First-principles data

We ran HSE06 ΔSCF on r²SCAN+rVV10 geometries on a surface Hf atom (bonded to 5 O and F, and to Cl of the adsorbate; 3.2 Å below the adsorbate-free surface's top heavy atom) beside reacted MoO2Cl2 (split into ClMoO2 (on Hf and O) and Cl (on Hf)) on amorphous HfO2 bearing 6.7 fluorine atoms per square nanometer (coverage 0.84 per nm²) (remark: its lab check passed, but had no case like this; one small patch, and a learned potential made the glass; the surface is metastable, as it has a lower form; other products may be lower; less sure for a transition metal in a compound) and found that its core-level Hf 4f7/2 binding-energy shift (relative to the substrate's own line) is 0.25 eV.